r²SCAN run on Au2Sb [Cmcm] finished: zz component of the Sb electric-field-gradient tensor in its principal axis system = -7.00 ×10²¹ V/m², antimony electric field gradient (EFG) asymmetry parameter = 0.38, magnitude of the Sb quadrupole coupling constant = 91.9 MHz, highest pure quadrupole resonance frequency of antimony = 26.8 MHz